Computed values

- HfIrSn (Pnma): MS-PBEl calculated electronic band gap 0.00 eV
- beta-yttrium pyrosilicate (C2/m, monoclinic), point defect Br$_\text{O}$ (site 1 of 3), site fraction 1/21: hybrid DFT (HSE06) calculated widest band gap in the vicinity of the Fermi level 4.683 eV, calculated energy gap between occupied and unoccupied states 0.781 eV, net μ$_{spin}$ per cell 1 μ_B, highest spin magnetic moment among all atomic sites 0.062 μ_B